According to r²SCAN, Y5Sn3 in P63/mcm has a plasma frequency ωp of 1.61 eV, a Fermi velocity vF (rms) of 2.37 ×10⁵ m/s, a λ × ρ0 of 48.6 ×10⁻¹⁶ Ω m², a min. plasma freq. of 1.51 eV, a highest plasma frequency ωp in any direction of 1.79 eV and a resistivity scaling figure of merit ρλ for the best axis of 36.9 ×10⁻¹⁶ Ω m².